Calculated properties

| Formula | Symmetry | System | Functional | Remark | Result |
|---|---|---|---|---|---|
| Mg3Cd3STe5 | P3m1, No. 156 | In_{Cd} center (next to 3 S and 1 Te), on 1 of 12 sublattice sites | BEEF-vdW | doubtful: the moment doesn't fit the electron count, so bands are partly filled on this k-mesh | total spin moment ms of the cell 0.556 Bohr magnetons; largest single-site spin moment (m_max) 0.126 Bohr magnetons |
| nickel orthovanadate (Ni3V2O8) | Cmce, No. 64 | N_{O} center (site 2 of 3), on 1 of 16 sublattice sites | vdW-DF-C09 | - | total spin moment ms of the cell 11 Bohr magnetons; largest single-site spin moment (m_max) 1.475 Bohr magnetons |
| Cs2NaAlF6 | Fm-3m | S substituting for F, 1 in 24 | rMGGAC | - | total spin moment ms of the cell 0.997 Bohr magnetons; largest single-site spin moment (m_max) 0.536 Bohr magnetons |
| rhombohedral LaNiO3 | - | Sr_{La} center, on 1 of 8 sublattice sites | HSE06 | - | total spin moment ms of the cell 7 Bohr magnetons; largest single-site spin moment (m_max) 1.153 Bohr magnetons |
| NpOSe | P4/nmm, No. 129 | neutral V_{Np} center, 24-site supercell | r2SCAN | - | total spin moment ms of the cell 17.9 Bohr magnetons; largest single-site spin moment (m_max) 2.927 Bohr magnetons |
| Sc3NO3 | P21/m, No. 11 | Si_{N} center, on 1 of 4 sublattice sites | PBEsol | doubtful: the moment doesn't fit the electron count, so bands are partly filled on this k-mesh | total spin moment ms of the cell 0.875 Bohr magnetons; largest single-site spin moment (m_max) 0.242 Bohr magnetons |
| tin disulfide (SnS2) | I-42d, No. 122 | Al_{Sn} center, on 1 of 10 sublattice sites | DD-r²SCANH | - | total spin moment ms of the cell 1 Bohr magnetons |
| PdPt3S4 | P42/m | P substituting for S, 1 in 16 | LDA | doubtful | total spin moment ms of the cell 0.001 Bohr magnetons; largest single-site spin moment (m_max) 0.000 Bohr magnetons |
| tribarium silicate (Ba3SiO5) | I4/mcm, No. 140 | Pt_{Si} center, on 1 of 4 sublattice sites | r²SCAN+D3(BJ)-ATM | - | total spin moment ms of the cell 2 Bohr magnetons; largest single-site spin moment (m_max) 0.665 Bohr magnetons |
| Cu3P2O8 | R3, No. 146 | Sn_{P} center (site 1 of 2), on 1 of 4 sublattice sites | PBEsol | not the ground state | total spin moment ms of the cell 3 Bohr magnetons; largest single-site spin moment (m_max) 0.568 Bohr magnetons |
| tysonite lanthanum fluoride | P-3c1, No. 165 | Se_{F} center (next to 8 F and 4 La), on 1 of 18 sublattice sites | PBEsol+D3(BJ) | - | total spin moment ms of the cell 1 Bohr magnetons; largest single-site spin moment (m_max) 0.685 Bohr magnetons |
| nickel carbodiimide (NiCN2) | Cmcm, No. 63 | neutral C_{N} center, 32-site supercell | BEEF-vdW | doubtful: the moment doesn't fit the electron count, so bands are partly filled on this k-mesh | total spin moment ms of the cell 0.746 Bohr magnetons; largest single-site spin moment (m_max) 1.155 Bohr magnetons |